Computed values

DFT-PBE gives Pt2SBr2 (space group No. 119) (without spin polarization) a crystallographic density Dx of 7.31 g/cc and a cohesive energy of 3.71 eV atom⁻¹. DFT (r2SCAN) gives ScMn4Al8 (space group No. 139) a crystallographic density Dx of 4.10 g/cc, a formation energy with respect to competing phases of 17 meV per atom, a cohesive energy of 3.86 eV atom⁻¹ and a density of states at the Fermi energy of 0.28 per eV per atom.